Computed values

| compound | symmetry | system | functional | remark | result | experiment |
|---|---|---|---|---|---|---|
| hexagonal BaO (baria) | #194 | (10-10)-oriented surface, thickness t = 15.6 Å | rVV10 | - | calculated Eg^dir 1.527 eV | bulk BaO (NaCl type, Fm-3m): smallest direct gap 3.98 eV (single crystal, 2 K, direct gap at X point) |
| tetragonal Mn₂Pd₃Cu | #123 | - | r²SCAN | not the ground state | density of states N(E) averaged over approximately EF ± 0.4 eV 0.316 states/eV per atom; spin polarization ratio near the Fermi energy -26.17 %; maximum site-projected spin moment 4.141 Bohr magnetons | - |
| Y₃Au₂Zn | - | slab cut parallel to the (110) plane, thickness of about 13 Å, with substitution of the outermost Au by Li | PBEsol | - | density of states N(E) averaged over approximately EF ± 0.2 eV 0.976 states/eV per atom | - |
| Hf6CrSn2 | P-62m | - | OFR2 | - | mean atomic volume 20.4 Å^3/atom | - |
| trigonal Sc₃GeS₂ | #164 | Bi on the Ge site, substitution level 1/4 | SOGGA | - | density of states N(E) averaged over approximately EF ± 0.4 eV 0.448 states/eV per atom | - |
| monoclinic Cd₂Zn₄S₃Se₃ | #6 | - | optB88-vdW | - | calculated maximum gap around the Fermi energy 1.035 eV; calculated E_gap (HOMO-LUMO) 1.035 eV | - |
| monoclinic Zr₂Sn₃S₅Se₅ | #8 | two-dimensional structure, 2 layers thick | HISS | - | calculated Eg^dir 1.672 eV | - |
| tetragonal HfZrTi₂N₄(1 1 0) surface | #99 | thickness t = 11.0 Å | HSE06 | - | electron work function 2.16 eV | - |
| triclinic MgPbSe₂ | #2 | neutral vacant Se site (next to 3 Mg and 3 Pb), 32-atom supercell, referenced to the pure elements | LDA | doubtful: it includes the strain energy of another functional's geometry | E_f 2.65 eV | - |
| rhombohedral Ca₃Sb₂S₄Te₂ | #166 | As on the S site (next to 3 Ca and 3 Sb), substitution level 1/16 | r2SCAN+D3(BJ) | - | a 4.069 Å; average distance from the dopant site to its 6 nearest neighbors 2.915 Å; relative change in mean atomic volume -0.059 % | - |
| monoclinic Ag₄HgGe₂S₇ | #9 | Si on the Ge site (site 1 of 2), substitution level 1/4 | GAM | doubtful: it includes the strain energy of another functional's geometry | ΔE_sub -0.77 eV | - |
| BaLa3Ag4 | P4/mmm | - | BEEF-vdW | - | density of states N(E) averaged over approximately EF ± 0.4 eV 1.094 states/eV per atom | - |
| ThSe | Pm-3m | (110) surface, 5.1 Å film | r2SCAN+SOC | - | calculated band gap 0.00 eV | bulk ThSe (Fm-3m): band gap 0 eV (a metal, no gap) |
| triclinic PdCu₄Ni₂ | #2 | - | HISS | - | density of states N(E) averaged over approximately EF ± 0.4 eV 0.343 states/eV per atom | - |
| orthorhombic Sc₂HfS₄ | #65 | neutral H interstitial, 28-atom supercell, referenced to the pure elements | PET-MAD-S 1.6 (machine-learned potential) | - | E_f 0.60 eV | - |
| In7Sn2 | P-31m | Pb substituting for Sn, 1 in 6 | r²SCAN | - | density of states N(E) averaged over approximately EF ± 0.4 eV 0.456 states/eV per atom | - |
| stannite-type Cu₂HgSnTe₄ | - | Li on the Cu site, 10% Li substitution | HSE06 | - | calculated maximum gap around the Fermi energy 0.536 eV; calculated E_gap (HOMO-LUMO) 0.536 eV | - |
| VRh | P4/mmm | Ag substituting for V, 1 in 16 | vdW-DF3-opt2 | - | density of states N(E) averaged over approximately EF ± 0.4 eV 1.102 states/eV per atom | - |
| trigonal Na₂SO₃ (disodium sulfite) | #147 | - | HISS | - | calculated maximum gap around the Fermi energy 7.196 eV; calculated E_gap (HOMO-LUMO) 7.196 eV | - |
| monoclinic MgZn₇S₅Te₃ | #8 | Hg on the Zn site (site 4 of 7), substitution level 1/14 | r2SCAN+SOC | - | ΔE_sub 1.36 eV | - |
| Nb2Mn3Si | P63/mmc | - | PET-OMat-S (machine-learned potential) | - | mean atomic volume 13.4 Å^3/atom | - |
| rutile iridium(IV) oxide | - | Zn on the Ir site, substitution level 1/8 | PET-MAD-S 1.6 (machine-learned potential) | - | ΔE_sub -0.44 eV | - |
| rhombohedral PbSnSeTe | #166 | - | HSE06 | - | calculated maximum gap around the Fermi energy 0.477 eV; calculated E_gap (HOMO-LUMO) 0.477 eV | - |
| monoclinic Ca₃SnPb₂Hg₃O₆Cl₆ | #8 | - | HSE06 | - | mean atomic volume 20.9 Å^3/atom | - |